Simulation summary

Crystal, Space group, Case, Theory, Remark, Energy of formation [eV]
K₂TlInO₄, P2/m, "neutral vacancy on the O sublattice (VO) (next to 2 In and 1 Tl), relative to the pure elements, supercell of 32 atoms", DFT-r2SCAN, -, 3.46
AuAgCuIn₃, C2/m, "neutral vacancy on the Cu sublattice (VCu), relative to the pure elements, supercell of 36 atoms", BEEF-vdW, doubtful: it includes the strain energy of another functional's geometry, -0.11
RuAl6Si2, P31m, "neutral Si vacancy, 27-atom cell, from the pure elements", DFT (LDA), doubtful: it includes the strain energy of another functional's geometry, 1.56
InGa₅Al₂N₈, P3m1, "neutral interstitial Cu atom (Cuᵢ), relative to the pure elements, supercell of 48 atoms", DFT-HSE06, doubtful: it includes the strain energy of another functional's geometry, 4.56
Mg₄Ta₃MnN₈, R-3m, "neutral Mg-on-Ta antisite defect (MgTa), relative to the pure elements, supercell of 32 atoms", PET-OMat-S (machine-learned potential), -, 0.71
Si₂C₃, Cm, "neutral vacancy on the Si sublattice (VSi) (site 4 of 4), in the silicon-rich limit, using a cell of 50 atoms", DFT-PBEsol, doubtful, 4.96
La₂Au₇Al₃, P2/m, "neutral vacancy on the Au sublattice (VAu) (site 5 of 5), relative to the pure elements, supercell of 24 atoms", SevenNet-l3i5 (machine-learned potential), -, 0.88
Zr₁₀Ga₃Sb₃, P-62m, "neutral vacancy on the Ga sublattice (VGa), relative to the pure elements, supercell of 32 atoms", DFT (LDA), doubtful: it includes the strain energy of another functional's geometry, 4.08
SrZn₂GeSi, I4mm, "neutral Ge-on-Si antisite defect (GeSi), relative to the pure elements, supercell of 25 atoms", DFT-HSE06, doubtful: it includes the strain energy of another functional's geometry, -0.16
SrMgIn₂Al, I-4m2, "neutral vacancy on the Al sublattice (VAl), relative to the pure elements, supercell of 25 atoms", DFT-r2SCAN, -, 1.43
Mg3CdZn3O7, Cm, "neutral Zn vacancy (site 1 of 3), 28-atom cell, from the pure elements", DFT-r2SCAN, -, 6.43
Na₂LaSbTe₄, P2/m, "neutral La-on-Na antisite defect (LaNa) (site 1 of 2), relative to the pure elements, supercell of 32 atoms", MACE-MPA-0 (machine-learned potential), -, -1.52
ordered MgBr₀.₅I₁.₅, Pm, "neutral vacancy on the I sublattice (VI) (site 3 of 3), relative to the pure elements, supercell of 24 atoms", DFT (LDA), doubtful: it includes the strain energy of another functional's geometry, 3.88
Cd5ZnSe3Te3, P3m1, "neutral Te vacancy (site 1 of 3), 36-atom cell, from the pure elements", DFT (LDA), doubtful: it includes the strain energy of another functional's geometry, 2.86
Ge4Si11C, Cm, "neutral Si vacancy (site 3 of 11), 32-atom cell, from the pure elements", PET-MAD-S 1.6 (machine-learned potential), -, 1.78
Hf₂Ga₂Al, Fdd2, "neutral interstitial N atom (Nᵢ), relative to the pure elements, supercell of 30 atoms", DFT-PBEsol, -, -0.76
LaAlTa₂O₈, Cm, "neutral Al self-interstitial (Alᵢ), relative to the pure elements, supercell of 24 atoms", optB86b-vdW, doubtful: it includes the strain energy of another functional's geometry, 0.96
Pt2Au2Cu3, P-1, "neutral Pt-on-Au antisite, 28-atom cell, from the pure elements", DFT-r2SCAN, -, -0.19
Y₂AgAl₈, P4/mmm, "neutral vacancy on the Y sublattice (VY), relative to the pure elements, supercell of 33 atoms", DFT-PBEsol, -, 2.40
ordered In₀.₆₂₅Al₀.₃₇₅As, Pm, "neutral vacancy on the In sublattice (VIn) (site 2 of 5), relative to the pure elements, supercell of 32 atoms", DFT-PBEsol, doubtful, 3.12
Sc2Pd3Al, P-3m1, "neutral Al-on-Pd antisite (next to 1 Al, 6 Pd and 7 Sc), 48-atom cell, from the pure elements", r²SCAN+SOC, doubtful: it includes the strain energy of another functional's geometry, 0.91
Mo₂SSe₂Te, -, "neutral vacancy on the Se sublattice (VSe) (site 1 of 2) in a sheet, relative to the pure elements, supercell of 36 atoms", DFT-PBEsol, -, 2.85
Ag5Al7, Pm, "neutral C interstitial, 24-atom cell, Al-rich", DFT (LDA), doubtful: it includes the strain energy of another functional's geometry, 1.46
Rb₂PtH₄, P4₂/mnm, "neutral vacancy on the Rb sublattice (VRb), relative to the pure elements, supercell of 56 atoms", r²SCAN+rVV10, -, 4.36